Crystal; Space group; Case; Method; Remark; γ_surf [J/m2]
In5As4Sb; Imm2; (100) surface, 4.4 Å film; HSE06; doubtful: it includes the strain energy of another functional's geometry; 0.40
FrVTe2; C2/c; (001) surface, 11.3 Å film; HSE06; doubtful: it includes the strain energy of another functional's geometry; 0.32
MoRh; P4/mmm; (110) surface, 9.6 Å film; r²SCAN+SOC; -; 3.08
NiSr2Ge2; C2/m; (010) surface plane, 6.4 Å thin film; SG4; doubtful: it includes the strain energy of another functional's geometry; 0.98